## amorphous InGaZnO4 (cooled at 3 K/ps), O atom (bonded to 1 In and 2 Ga at 1.86 to 2.14 Å), defect-free, quenched sample 2
LAK on r2SCAN geometries results
remark: such values missed their lab check; a learned potential made the glass
NQCC C_Q for ¹⁷O: 5.27 MHz